First-principles data

1. 2H-WS2 (space group P63/mmc), +1% uniaxial strain along [11-20]: optB88-vdW strain energy 1.252 meV/atom, uniaxial stress (+ tensile, − compressive) 2.123 GPa